Within r2SCAN+rVV10, NaMgScCl6 (space group P-31c) is found to have a mh* (ab plane) of 17 m₀ and a hole effective mass along the c axis of 1.3 m₀.

MgCs2GeS4 (space group Fddd) was studied in r2SCAN+rVV10, where its hole effective mass along the a axis equals 1.7 m₀, its mh* along b equals 1.7 m₀ and its hole effective mass along the c axis equals 16 m₀.

AgCeBaSeS2 (space group Cmcm) was studied in r2SCAN+rVV10, where its hole effective mass along the a axis equals 48 m₀.

Within DFT-r2SCAN, Tb2O7Se2 (space group P42/ncm) is found to have a mh* (ab plane) of 27 m₀ and a hole effective mass along the c axis of 0.90 m₀.

Within r2SCAN+rVV10, Ag2KSbS4 (space group I-42m) is found to have a mh* (ab plane) of 0.49 m₀ and a hole effective mass along the c axis of 0.99 m₀.

Within DFT-r2SCAN, PrCeNa2S4 (space group P2/m) is found to have a mh* along b of 19 m₀.

Ga3Ag3SiSe8 (space group P-4) was studied in r2SCAN+rVV10, where its mh* (ab plane) equals 1.3 m₀ and its hole effective mass along the c axis equals 1.4 m₀.

PdSrS2 (space group Cmcm) was studied in DFT-r2SCAN, where its hole effective mass along the c axis equals 0.67 m₀, its mh* along b equals 17 m₀ and its hole effective mass along the a axis equals 32 m₀.